Computed values

At the r²SCAN+U+rVV10 level, monoclinic Fe3Br5F2 (space group P2/m, monoclinic) shows a total magnetic moment per atom of 0.30 Bohr magnetons per atom. At the r²SCAN+U level, orthorhombic Sr3Fe4O7 (space group Cmmm, orthorhombic) shows a total magnetic moment per atom of 0.00 Bohr magnetons per atom. According to DFT (r2SCAN), tetragonal Ti5ZnSb2 (space group I4/mcm, tetragonal) has a total magnetic moment per atom of 0.00 Bohr magnetons per atom. According to r²SCANh, RbTlW2O8 (space group C2/c) has a total magnetic moment per atom of 0.00 Bohr magnetons per atom.